Computed values

compound & symmetry & case & observed & theory & remark & theoretical band gap [eV] \\
\hline
NaLiTa2S4 & P-3m1 & - & - & MN15 & - & 2.34 \\
Mo3Ag & Pm-3n & fixed Mo3Ir cell & - & HSE06 hybrid DFT & - & 0.00 \\
K2LiCrH6 & P-3m1 & - & - & DFT-LDA & - & 1.99 \\
Hg3Zn2S5 & R3m & biaxial ε∥ = +1%, (11-20) plane & - & DFT-LDA & - & 0.00 \\
CsRb3Pd2H8 & P-4 & P = 2 GPa & - & HSEsol & - & 4.23 \\
NbPtPb & P-62m & - & - & DFT (PBEsol) & - & 0.00 \\
Sr4SbNBr2 & P21/m & - & - & AM05 & - & 0.55 \\
Cd2GeSe4 & Fmm2 & - & - & DFT-LDA & - & 1.10 \\
Pd3Al2Sn3 & R-3m & fixed Pd3In2Sn3 cell & - & HSE06 hybrid DFT & - & 0.00 \\
CrCo8 & I4/mmm & under uniaxial strain of +0.8% in the [100] direction & - & DFT (PBEsol) & doubtful & 0.00 \\
Ti4NbCo5 & P4/mmm & -1.6% biaxial strain in the (100) plane & - & r2SCAN meta-GGA & - & 0.00 \\
RbVBr3 & P63/mmc & -1.5% uniaxial strain along [1-100] & - & r2SCAN meta-GGA & - & 1.63 \\
TaPdCuIn & F-43m & - & - & M06-SX & - & 0.00 \\
Pb7S3SeTe3 & R3m & biaxial ε∥ = -1.5%, (10-10) plane & - & DFT (PBEsol) & doubtful: the gap is so narrow that the bands may be crossed or inverted & 0.13 \\
C18H12F4 & P-1 & under uniaxial strain of +2% in the [010] direction & - & HSE06+D3 & - & 2.30 \\
PbBiTe3 & P21/m & fixed GeBiTe3 cell & - & r2SCAN+rVV10 & - & 0.00 \\
HgMnSSe & Cm & fixed HgZnSSe cell & - & HSE06 hybrid DFT & - & 1.01 \\
Co3Ni2AgIn2 & R3m & on the lattice of Pd3Ni2AgIn2 & - & PBEsol+DMFT & - & 0.00 \\
TiMo7 & P4/mmm & - & - & DFT-LDA & - & 0.00 \\
GdLiS2 & R-3m & on the lattice of GdInS2 & - & revPBE0 & doubtful: the k-points may have missed a band edge, or a crossing of bands & 3.64 \\
S & P42/mnm & - & S (Fddd): band gap = 2.65 eV (direct) & r2SCAN+rVV10 & - & 0.00 \\
AlIn2Se3 & P1 & uniaxial [010] strain of +3.6%, laterally clamped & - & GW (G0W0@r2SCAN) & - & 1.81 \\
Nb5V2 & I4/mmm & biaxial ε∥ = -2.4%, (001) plane & - & r2SCAN meta-GGA & - & 0.00 \\
W2N3I3 & Pm & on the lattice of U2N3I3 & - & r2SCAN+rVV10 & - & 0.24 \\